Calculated properties

Within DFT-PBE, a two-dimensional crystal of Sn2PtS2Se4 (Cm, #8) (1-layer-thick film) is found to have an electron affinity χ of 4.62 eV.

Within DFT-HSE06, ordered Cd0.5Zn0.5O (P3m1, #156) is found to have a theoretical band gap of 1.48 eV.

Hg2ZnS2Se(11-20) surface (P3m1, #156) (6.2 Å slab) was studied in DFT-PBE, where its electron affinity χ equals 4.53 eV.

As measured, SiO2 (amorphous) has an electron affinity of 0.9 eV (300 K, approximate). The (001) surface of moganite (SiO2) (C2/c) (13.7 Å film) was studied in HSE06@PBE, where its electron affinity χ equals 4.07 eV.